First-principles data

compound  symmetry  system  functional  result
WMoS3Se  Pmc21  sheet, 3 layers  rVV10  theoretical direct band gap 0.880 eV
MnAl3  P42/mnm  -  DFT (LDA)  D(E) averaged from about 0.4 eV below to about 0.4 eV above E_F 0.531 states/eV per atom; spin polarisation near the Fermi level 13.36 %; largest on-site spin moment 0.659 Bohr magnetons